SrPdSb [Cmcm]; optB88-vdW (remark: doubtful); electronic density of states near the Fermi level (within about 0.4 eV): 0.735 states/eV per atom
rhombohedral KTaO3 [#148]; DFT (r2SCAN); polycrystalline shear modulus in the Voigt-Reuss-Hill approximation: 36.96 GPa; polycrystalline Young's modulus (Hill): 96.76 GPa; E − E(Pm-3m): 53.54 meV per atom; Voigt-Reuss-Hill Poisson ratio ν_VRH: 0.309; longitudinal acoustic velocity (polycrystalline average): 4.790 km/s; vs measured: KTaO3 (Pm-3m): shear modulus 124 GPa, Young's modulus 316 GPa, Poisson's ratio 0.27
tetragonal Sr2PtAgN [#123]; DFT (r2SCAN); electronic density of states near the Fermi level (within about 0.2 eV): 0.379 states/eV per atom; bare in-plane plasma frequency ωp,ab: 3.188 eV; direction-averaged resistivity scaling figure of merit (ρ0λ): 21.29 10⁻¹⁶ Ω m²; basal-plane ρλ: 31.93 10⁻¹⁶ Ω m²; ρ0λ along c: 12.77 10⁻¹⁶ Ω m²
PtNi [R-3m], +0.5% biaxial strain in the (11-20) plane; DFT (PBEsol); min. optical phonon freq. at Γ (imag. as negative): 131.3 cm⁻¹
orthorhombic La2GaSi2 [#71]; DFT (r2SCAN); E_f: -0.68 eV/atom
monoclinic Na2YBiO4 [#10], at 2.5 GPa; DFT (PBEsol) (remark: without LO-TO splitting); top zone-centre optical mode: 479 cm⁻¹
TiRh7 [Fm-3m], +3% biaxial strain in the (001) plane, other dimensions held; GFN1-xTB (tight binding); min. optical phonon freq. at Γ (imag. as negative): 85.01 cm⁻¹
NaCu2PSe4 [I-42m]; PET-OMAD-S (machine-learned potential); polycrystalline shear modulus in the Voigt-Reuss-Hill approximation: 17.00 GPa; polycrystalline Young's modulus (Hill): 45.89 GPa; C11: 79.48 GPa; C12: 51.71 GPa; C13: 42.08 GPa; C33: 50.88 GPa
CoPdNi4 [P3m1]; DFT-LDA (remark: doubtful: it includes the strain energy of another functional's geometry); E_f: 0.09 eV/atom
trigonal TiPtS3Se [#156], (0001) biaxial strain, ε = +0.8%; rVV10 (remark: without LO-TO splitting); top zone-centre optical mode: 319 cm⁻¹
Cd3SnS2Te2 [P3m1], at 6 GPa; DFT (PBEsol) (remark: without LO-TO splitting); top zone-centre optical mode: 296 cm⁻¹
hexagonal Hf4AsGaN2 [#187]; HISS+SOC; electronic density of states near the Fermi level (within about 0.2 eV): 0.280 states/eV per atom